Calculated properties

Compound	Symmetry	System	Functional	r²SCAN adsorption energy E_ads of molecularly adsorbed NH₃ [eV]
orthorhombic Ho₂PSe	Pmmn	(010) surface plane	DFT-r2SCAN	-1.00
orthorhombic AgMg₂Eu	Cmcm	(010) surface plane	DFT-r2SCAN	-0.75